First-principles data

Compound & Space group & Theory & Remark & Mixing energy relative to Pd8Al and Ag8Al in the I4/mmm structure [meV per atom] \\
\hline
Ag5Pd3Al intermetallic & Imm2, orthorhombic & LAK & doubtful: it includes the strain energy of another functional's geometry & -83.17 \\
AgPd7Al intermetallic & Imm2, orthorhombic & LAK & doubtful: it includes the strain energy of another functional's geometry & -32.88 \\